Computed values

Compound & Symmetry & System & Method & Remark & Result \\
\hline
K2RbSc3S6 & Cm & - & r2SCAN & - & lowest ω_opt(Γ) (< 0 if imaginary) 88.93 1/cm; ⟨ε∞⟩ 5.072; n_avg (long-wavelength limit, mean over directions) 2.252 \\
MgLaCo₂P₂ & P-3m1 & - & PBEsol & - & ΔHf -0.84 eV/atom \\
BaLaZn₂Sn₂ & P-3m1 & - & LDA & - & ΔHf -0.61 eV/atom \\
Na₄H₄TeS₃ & Cm & - & r2SCAN & - & ΔHf -0.57 eV/atom \\
Sr₄ZnMg & P4/mmm & - & r²SCAN+SOC & - & ΔHf -0.07 eV/atom \\
Al₄P₃N & Pm-3m & - & HSE06 & - & bulk modulus B0 133 GPa \\
Cs2NaTaTeSe3 & Cm & - & r2SCAN & - & ⟨ε∞⟩ 4.104; n_avg (long-wavelength limit, mean over directions) 2.026 \\
CsVOBrCl3 & P1 & -1% biaxial strain in the (100) plane & OFR2 & - & volume per atom 26.9 A^3/atom \\
Li₄Ba₂Ca₂SbAs₃ & Cm & - & r2SCAN & - & ΔHf -1.18 eV/atom \\
Na₂ThP₂ & P-3m1 & - & PET-OMat-S+D3(BJ) (machine-learned potential) & - & Hill shear modulus 31.97 GPa; E_VRH 80.23 GPa; elastic stiffness constant C11 111.5 GPa; elastic stiffness constant C12 33.31 GPa; elastic stiffness constant C13 35.63 GPa; elastic stiffness constant C33 69.76 GPa \\
LaAgZnIn & F-43m & - & SCAN & - & N(E) within ~0.2 eV of EF 0.374 states/eV per atom; Fermi-surface average of vF 8.281 10⁵ m/s \\
La₂CF₂ & P-3m1 & - & r2SCAN & doubtful & c-axis κ_lat at 300 K 2.252 W/m·K \\